First-principles data

compound  symmetry  system  method  remark  result
clean niobium (110) surface  -  ordered monolayer of the amine C12H27N (R-NH2 → RNH2*, R = dodecyl), packing density 5.21 molecules/nm², 2 per supercell  r2SCAN+rVV10 on rev-vdW-DF2 geometries  this kind of calculation missed its lab check; such changes were mostly too negative  WF shift vs. uncoated substrate -2.98 eV
fcc Al Σ9 (221)/[1$\bar{1}$0] symmetric tilt GB with Hg substituted for Al  -  GB area per Hg atom 0.48 nm², pulled perpendicular to the GB at 0 K with Poisson contraction suppressed, GBs spaced 14 Å apart in a 80-site bicrystal of minimum transverse size 5.6 Å, strain referred to the length L$_0$ of the pure bicrystal  r²SCAN  a rearranged structure's, as it gave way in part first, so it may depend much on the loading steps  length of the Al–Al bond that lengthens most under the load, at the highest stress 4.46 Å; radius of the largest empty sphere at the stress maximum, to the nearest atomic centre 2.6 Å; largest lateral slip between neighbouring atoms at the highest stress 1.1 Å
RuCl2(CO)3* → RuCl(CO)3* + Cl* on Al/Ru-terminated RuAl(110)  -  -  rev-vdW-DF2  the barrier may be too low, as DFT didn't follow the whole path; it probably has a faster way to split  transition-state Ru–Cl bond length for the bond being broken 3.21 Å; abs(ν$_{imag}$) at the TS, rigid slab 55 cm^-1; total net Bader charge of the adsorbed species in the TS geometry -2.53 e; ΔZPE‡ (forward) -0.02 eV
amorphous Ga-Zn-O with Ga:Zn = 1:2  -  Ga atom (bonded to 4 O; 3.58 Å from the defect) at interstitial H (charge -1; as a hydroxyl; nearest metals Ga at 2.3 Å, Zn at 2.4 Å, Zn at 2.6 Å, Zn at 2.7 Å and Zn at 3.0 Å)  HSE06 on r2SCAN geometries  such values missed their lab check; a learned potential made the glass; metals trap two of the electrons, and in HSE06 such forms are almost never as stable as charge +1; includes a lasting rearrangement of the glass  C_Q (e²qQ/h) of ⁷¹Ga -24.8 MHz
glassy Ga$_2$O$_3$  -  O atom (bonded to 3 Ga; 3.40 Å from the defect) at interstitial H (charge -1; as a hydroxyl; nearest metals Ga at 2.4 Å, Ga at 2.5 Å, Ga at 2.7 Å, Ga at 3.3 Å and Ga at 3.3 Å)  HSE06 on r2SCAN geometries  such values missed their lab check; a learned potential made the glass; metals trap two of the electrons; includes a lasting rearrangement of the glass  ¹⁷O quadrupole coupling constant (C_Q) 6.23 MHz
rutile (titanium(IV) oxide)  -  manganese incorporated on the titanium sublattice (MnTi), charge 0, spin 3/2, about D2h symmetry, nucleus: O with 1 Mn at 1.90 Å and 2 Ti at 1.93 to 2.00 Å, 1.9 Å from the atom with the most spin, mean of 4 alike  HSE06  -  ¹⁷O principal hyperfine coupling constant (smallest in magnitude) -1.85 MHz; ¹⁷O principal hyperfine coupling constant (middle by magnitude) -3.87 MHz; ¹⁷O A-tensor eigenvalue of largest magnitude 7.35 MHz; A$_{iso}$^core(¹⁷O) -0.09 MHz
free-standing (100) slab of antipolar orthorhombic (Pbca) ZrO$_2$ with 6 cation layers  -  10.1 × 5.3 × 5.1 Å cell setting, surface peroxide formed by adding 1 O per face per 27 Å² cell  LDA on r2SCAN+rVV10 geometries  not checked against measurements; the bare film is only metastable  reaction energy per O added to the bare film as a peroxide from O$_2$ (negative if favourable) -0.007 eV
CuCl* → Cu* + Cl*, θ-CuAl$_2$(001), Al-terminated, 6.2 C$_2$H$_5$·nm⁻² pre-adsorbed  -  lateral cell area: 1.46 nm²  r2SCAN+rVV10//rev-vdW-DF2  the same calculation in rev-vdW-DF2 missed its lab check on clean surfaces' barriers; the surface itself rearranges; the layer has a lower arrangement that the search missed  E$_{TS}$ − E$_{IS}$, with the adsorbed reactant as initial state 0.54 eV
6-cation-layer CeO$_2$(100) slab (fluorite, Fm-3m) in vacuum  -  1 O replaced by 2 Cl apiece on each surface per 29 Å² cell  r2SCAN+rVV10  not checked against measurements  surface energy (mean of both faces, relative to the crystal and free HCl and H2O at 0 K) 0.69 J/m²; energy relative to the bulk cubic (fluorite, Fm-3m) phase and free HCl and H2O at 0 K 210.7 meV per cation; substitution energy per O replaced with 2 Cl, relative to the clean slab, with HCl as reactant and H$_2$O as by-product (negative if exothermic) -2.263 eV; magnitude of the vacuum-level offset between the two faces 0.00 eV; ionization potential change ΔI compared with the bare slab (bulk valence band top to vacuum level, both faces averaged) 1.46 eV
gallium monoarsenide  F$\bar{4}$3m, #216  Cd_Ga at the Ga core of the 90° Shockley partial dislocation, Burgers vector 1/6⟨112⟩, line along ⟨110⟩, glide plane (111), core structure: glide set, with the double-period reconstruction, one defect per 16.0 Å of line  dielectric-dependent r2SCAN hybrid on r2SCAN geometries  the same calculation in r2SCAN missed its lab check in Si; includes the potential of a charged line, which depends on the cell  E$_b$ to the dislocation (E$_b$ > 0 attractive), E$_F$ at midgap, q$_{core}$ = +1, q$_{bulk}$ = -1 0.33 eV
interstitial C at the coincidence interface of Al-terminated θ-CuAl2(001) with TiN(001)  -  most stable interstitial site that displaces no host atom, one solute atom per 0.72 nm², matched at 1:4 surface cells, rotated by 0°, TiN strained by 0.3% and 0.3%  r²SCAN  not checked against measurements; an idealized interface, with no sites tried inside the TiN  segregation energy relative to an interstitial site in bulk CuAl$_2$ (negative = favourable) 0.12 eV
reactant complex of the gas-phase abstraction Co(Me-amd)2 + CH3 → Co(CH3NC(CH3)NCH2)(Me-amd) + CH4  -  triplet; Me-amd: N,N'-dimethylacetamidinate  r2SCAN-D4//ωB97X-D3(BJ)  not checked against measurements  relative enthalpy at 298 K (vs. separated reactants) -111.8 kJ/mol
aqueous-phase [TeO(C$_2$H$_5$NO$_2$)(OH)$_2$]  -  seesaw, singlet, ligand bound by 1 carboxyl O, protonated at amine N; ligand, in any protonation state: glycinate  ωB97M-V/SMD//B3LYP-D4 with no outer waters  -  HOMO eigenvalue -10.163 eV; LUMO level (possibly a diffuse orbital) 0.573 eV; ΔE$_{solv}$ (continuum model) -173.7 kJ/mol; dipole magnitude 9.43 D
Ti(CH$_3$)Cl$_3$(ads) on Al$_3$Ti(110) with Al termination and a precoverage of 17.1 Al/nm²  -  lateral cell area: 1.4 nm²  rev-vdW-DF2  this method missed its lab check on clean surfaces; the clean surface was searched harder than the layer; it binds differently on the clean surface  coverage-induced change in adsorption energy from the clean surface (positive if weaker) 1.77 eV
amorphous HfO2 between Ti3AlC(001) electrodes  -  added O atom (bonded to 6 Ti at 2.06 to 2.15 Å; 2.0 Å into the electrode from the electrode's outer plane) at O on C's site (2.0 Å into the electrode from the electrode's outer plane) in a stack  LAK ΔSCF on r2SCAN geometries  atoms' shifts narrowly missed their lab check; one small model of the interface; the stack's own moments are left out  O 1s CEBE (zero at E$_F$, scale calibrated to one measured line) 532.11 eV
isolated Mo adatom at the A step of stepped Zn(0001) (square microfacet)  -  -  RPBE  the same calculation in r2SCAN+rVV10 missed its lab check on metal adatoms; the adatom is metastable, as it's lower once it enters or rearranges the surface; the adatom is partly embedded, or the surface buckles under it; probably depends on the cell's size; functionals disagree on its spin  E$_{ads}$ at the step foot (vs. free atom, negative = bound) -3.354 eV
surface reaction Al(C$_2$H$_5$)I* → AlI* + C$_2$H$_5$* on η2 CuAl(001) (Al/Cu termination, b < c < a setting)  -  -  optB88-vdW//rev-vdW-DF2  this method puts whole depositions too far uphill  energy change of the surface reaction, each species adsorbed on its own -0.15 eV
alpha-cristobalite SiO$_2$ (101) surface carrying 4.9 × 10¹⁴ single silanols/cm²  -  band of the O-H stretch of OH bonded to Zr (the 2nd highest in wavenumber of 3 such; one mode per cell) at the reacting site before the step Zr-O-H* + Hf(NMe2)4 → Zr-O-Hf(NMe2)3* + HNMe2 (earlier: ZrCl4 binds at O-H and loses Cl as HCl, then H2O replaces the grafted group's Cl with OH, releasing HCl (three times)), A$_{cell}$ = 1.6 nm²  PBEsol  -  mean bond distance of the stretching bonds 0.970 Å
amorphous In-Ga-O with In:Ga = 2:1  -  O atom (bonded to 2 In and 1 Ga; 3.69 Å from the defect) at interstitial H (charge +1; as a hydroxyl; nearest metals In at 2.4 Å, In at 2.4 Å, In at 3.0 Å, Ga at 3.1 Å and Ga at 3.1 Å)  LAK on r2SCAN geometries  such values missed their lab check; a learned potential made the glass; the sign means little, as η is near 1  ¹⁷O quadrupole coupling constant (C_Q) 4.42 MHz
amorphous InGaZnO4 with 6.9 OH per nm²  -  band of the rock of SiH3 bonded to O (mixed with the skeletal bend at SiH3 bonded to O; 2 modes per cell) at the reacting site after the step O-H* + SiH3(NiPr2) → O-SiH3* + HNiPr2, 1.2 nm² cell  PBEsol  such values missed their lab check in r2SCAN+rVV10; one small patch, and a learned potential made the glass; the product may have lower forms  ω$_{harm}$ (intensity-weighted mean) 694 cm^-1
Si vacancy near the Si$_3$N$_4$/Si(111) interface  -  1.7 Å on the Si side of interface 1, site bonded to 4 Si atoms  HSE06  one site in one model; one charge is only metastable; the defect moves or rebonds away from this site; this method missed its lab check; includes rebonding  unrelaxed charge transition level (-1 → 0, initial-state geometry) with respect to the valence band top of Si 0.59 eV; lattice relaxation energy following the vertical -1 → 0 transition 1.68 eV; mass-weighted displacement ΔQ between charge states 0 and -1 13.3 amu^½ Å
GaSe  P63/mmc  cleavage on the (0001) plane, β-GaS-type structure, cut between atomic planes 3.31 Å apart, with Se outermost on both sides  r2SCAN+rVV10  not checked against measurements  relaxed work of separation W$_{sep}$ in the 1×1 surface cell (both surfaces combined) 0.243 J/m²; unrelaxed cleavage energy (total for both faces) 0.243 J/m²; theoretical cohesive strength for rigid-block separation 1.14 GPa; displacement jump at peak traction 0.8 Å
germanium  Fd$\bar{3}$m, #227  Mn dopant on the Ge lattice site at the Shockley partial with 30° between its line and Burgers vector, Burgers vector 1/6⟨112⟩, line along ⟨110⟩, glide plane (111), core structure: glide set, with its core atoms paired along the line, one defect per 16.1 Å of line  r²SCAN  -  nearest-neighbour distance of Mn in the bulk, charge state -2 2.44 Å; Löwdin charge of Mn in the bulk, charge state -2 1.01 e; local magnetic moment of Mn in the bulk host, charge state -2 (Hirshfeld partitioning) 4.19 μ_B
N vacancy with added F near the Al$_2$SiO$_5$/GaN(0001) interface  -  interface 2 (Al$_2$SiO$_5$ on N-polar GaN(000$\bar{1}$)), 0.8 Å into the GaN  r²SCAN  one site in one model; includes a wider rearrangement of the stack; not checked against measurements  energy gained by binding F, relative to interstitial F 5.1 Å into GaN, for E$_F$ at the GaN valence-band edge 6.50 eV; F trapping energy relative to the F interstitial 5.1 Å into GaN (positive = bound), E$_F$ at the gap center of GaN 4.49 eV
an O vacancy near the interface of orthorhombic HfO2(100) on amorphous Al2O3  -  1.9 Å into the amorphous Al2O3 from interface 2, at a site bonded to 3 Al  r²SCAN  one site in one model; a metastable level in HSE06; not converged with the cell's size; a lower structure may be missing; the same calculation in HSE06 missed its lab check  thermodynamic transition level (+2/+1) with respect to the valence band maximum of orthorhombic HfO$_2$ 3.53 eV
gold dialuminide  Fm$\bar{3}$m, #225  tantalum incorporated on the gold sublattice (TaAu)  optB86b-vdW on r2SCAN geometries  not checked against measurements  dissolution energy of Ta with elemental bulk Ta and Au as reference states 4.03 eV
β-Si3N4(0001) with 6.0 Si-H and 6.0 NH per nm²  -  etch step (*N)2(*NH)SiH + HF(g) + H2O(g) → (*N)2SiHF···*NH2 + H2O(g) (HF adding across the Si-N back bond (to *NH), with H2O as the proton's relay), 1.50 nm² cell  transition-state theory on HSE06-D3(BJ)//r2SCAN+rVV10 with a ωB97M-V cluster correction  r2SCAN+rVV10 missed its lab check on barriers; a lower path may exist  log10(k/s⁻¹) for barrier crossing from the adsorbed state at 25 °C -9.1; log10(k/s⁻¹) for barrier crossing from the adsorbed state at 250 °C -0.5; log10(k/s⁻¹) for barrier crossing from the adsorbed state at 600 °C 4.0
bare (0001) surface of α-Al$_2$O$_3$  -  gain peak (mostly the symmetric C-H stretch of CH3 bonded to Si) in the infrared difference spectrum (after less before, reacting groups only, field normal to the surface, 20 cm-1 line width) of the step SiMe3Cl → SiMe3* + Cl*, A$_{cell}$ = 1.4 nm²  r2SCAN+rVV10  not checked against measurements; other bonds also changed, which the equation doesn't show; the product may have lower forms  IR intensity gained per cell (single-line equivalent at equal height) 4.4 km/mol
cubic boron nitride  -  interstitial titanium ($\mathrm{Ti_{i}}$), uncharged  PBEsol (partly with r2SCAN force constants) + T-matrix and Boltzmann transport  the same calculation in r2SCAN missed its lab check; from a small supercell, whose images affect the defect strongly  lattice heat conductivity for 1 × 10¹⁷ defects per cubic centimetre at 300 K 864 W/mK; lattice thermal conductivity κ$_L$ (300 K, 1e18 defects/cm³) 829 W/mK; lattice thermal conductivity at 300 K for a defect concentration of 1 × 10¹⁹ cm⁻³ 633 W/mK; lattice thermal conductivity at 300 K for a defect concentration of 1 × 10²⁰ cm⁻³ 283 W/mK; lattice part of the thermal conductivity at 300 K with 1 × 10²¹ defects per cm³ 93.8 W/mK
H-terminated In$_{0.5}$Ga$_{0.5}$P(001)-(2×2)  -  reaction SiH4(g) + H* → SiH3* + H2(g) (exchange with a surface group; the molecule's H atom bonds to the surface group's H atom, and the rest of the molecule stays on the surface) at a surface P atom, 1 H/dimer, cell area 1.28 nm²  transition-state theory on HSE06-D3(BJ)//r2SCAN+rVV10  not checked against measurements; one random arrangement of the alloy  log10 of the rate in s⁻¹ per unoccupied site for gas-phase reactant at 1 Torr crossing the barrier at 400 °C -3.5; log10 of the rate in s⁻¹ per unoccupied site for gas-phase reactant at 1 Torr crossing the barrier at 550 °C -2.2; log10 of the rate in s⁻¹ per unoccupied site for gas-phase reactant at 1 Torr crossing the barrier at 700 °C -1.2; log10(k/s⁻¹) from the adsorbed state at 400 °C 2.6; log10(k/s⁻¹) from the adsorbed state at 550 °C 4.3; log10(k/s⁻¹) from the adsorbed state at 700 °C 5.5
the reaction Rh(acac)(CO)2(g) + 9/2 chd(g) → Rh(s) + 9/2 C6H6(g) + 4 CO(g) + 2 H2(g) + 3 CH4(g)  -  acac: acetylacetonate, chd: 1,3-cyclohexadiene  RPBE//rev-vdW-DF2  this method missed its lab check, putting depositions too far uphill  reaction energy without zero-point or thermal corrections -0.71 eV; reaction free energy at 200 °C with each gas at 1 bar -6.63 eV; reaction free energy at 300 °C with each gas at 1 bar -7.68 eV; reaction free energy at 400 °C with each gas at 1 bar -8.74 eV
reaction SiH2Cl2* → SiHCl2* + H* on Si-terminated IrSi(011) (axes b < a < c) precovered with 4.4 PF3 per nm²  -  lateral cell area: 1.57 nm²  rev-vdW-DF2  not checked against measurements  energy change of the surface reaction, each species adsorbed on its own -0.24 eV